First-principles data

an extra F atom in amorphous WN, mean over cells / r²SCAN (remark: not checked against measurements; a cell of the glass isn't fully settled; the settled glass's own saddles weren't calculated, which makes the barrier unsure; a learned potential made the glass) / ZPE correction to the permeation activation energy, relative to gaseous F2 0.03 eV
single Ar atom inserted into amorphous WSi2, results from individual cells averaged / r²SCAN (remark: not checked against measurements; a cell of the glass isn't fully settled; the settled glass's own saddles weren't calculated, which makes the barrier unsure; the chain of hops may not join up in DFT; a learned potential made the glass) / zero-point correction to the activation energy of permeation (from Ar gas) 0.03 eV